DFT results

Task: estimate the LDA result for Ta2Nb3Bi (Amm2) (remark: doubtful: it includes the strain energy of another functional's geometry).
Answer: mixing energy relative to Nb5Bi and Ta5Bi in the Cmmm structure 23.63 meV per atom